Computed values

Q: What does r2SCAN+rVV10//rev-vdW-DF2 give for CHC(CH)O/Ru(10-15) (remark: the same calculation in rev-vdW-DF2 missed its lab check)?
A: The formation energy w.r.t. CH₄(g) + H₂O(g) + H₂(g) is 2.97 eV.

Q: What does ωB97M-V//ωB97X-D3(BJ) give for the gas-phase dissociation MoCpCl(CO) → MoCl(CO) + Cp (remark: not checked against measurements)?
A: The bond dissociation energy (BDE) at 0 K is 3.76 eV.